PBE predicts that the (110) surface of cubic Li₃Sb (space group #225) (thickness t = 9.2 Å) has a CBM depth below vacuum of 2.9 eV. As measured, Li3Sb (hexagonal, P63/mmc) has an electron affinity of 2.9 eV (n-type photocathode). r2SCAN predicts that substitutional sulfur on the phosphorus site (next to 6 Nb) in orthorhombic ordered Ta₀.₂₅Nb₀.₇₅As₀.₅P₀.₅ (space group #25) (12.5% S-doped) has a unit-cell parameter a of 3.370 Å, a b-axis length of 3.413 Å, a cell parameter along the c axis of 11.60 Å, an average distance from the dopant site to its 6 nearest neighbors of 2.558 Å and a ΔV/V (per-atom volumes) of -0.147 %.